compound & symmetry & method & remark & ω$_{max}$(Γ) [cm-1] \\
\hline
tetragonal Ni$_{2}$Cu$_{3}$Al$_{5}$ & P4/mmm & SevenNet-l3i5 (machine-learned potential) & doubtful: it relaxed to a cell whose proportions differ from the given one's by over 8%; without LO-TO splitting & 310 \\